[rSCAN] cubic barium strontium sulfide BaSr3S4 (#221) (remark: doubtful: it includes the strain energy of another functional's geometry): mixing energy relative to SrS and BaS in the Fm-3m structure = 29.37 meV per atom
[hybrid DFT (HSE06)] cubic barium strontium sulfide Ba3SrS4 (#221) (remark: doubtful: it includes the strain energy of another functional's geometry): mixing energy relative to SrS and BaS in the Fm-3m structure = 24.80 meV per atom